First-principles data

According to r²SCAN, Au2HgSnS3Te [Cm] (remark: without LO-TO splitting) has a highest Γ-point phonon frequency of 344 cm-1.